| Crystal | Space group | System | Method | Remark | CBM effective mass [m0] |
|---|---|---|---|---|---|
| Hf2PbSrO6 | P4/mmm, tetragonal | - | PBE+U | doubtful | 0.83 |
| SnHf3O8 | Amm2, orthorhombic | - | DFT-PBEsol | - | 0.52 |
| In3AlGa2S3Se3 | Cm | - | DFT-r2SCAN | - | 0.20 |
| AlGa3O6 | R3 | - | DFT-PBE | - | 0.26 |
| γ-Ge3N4 | Fd-3m | - | PBE+D3 | - | 0.17 |
| Lu2ZrN2S2 | P-6m2 | on the lattice of Y2ZrN2S2 | vdW-DF-cx | - | 0.56 |
| cubic perovskite strontium zirconate | - | +1% biaxial strain in the (111) plane | WC | - | 0.48 |
| SnGe2SiO8 | P2/m, monoclinic | - | DFT-r2SCAN | - | 0.28 |
| NbPb2ScO6 | P4/mmm, tetragonal | - | DFT-PBE | doubtful | 0.44 |
| HfGeO4 (hafnium germanate) | P-4m2, tetragonal | - | DFT-PBE | - | 0.24 |
| GaInCdSe4 | I-4, tetragonal | -3% biaxial strain in the (110) plane | DFT-PBE | - | 0.12 |
| SnS2 (tin disulfide) | Fd-3m, cubic | -0.8% uniaxial strain along [111] | DFT-PBEsol | - | 0.39 |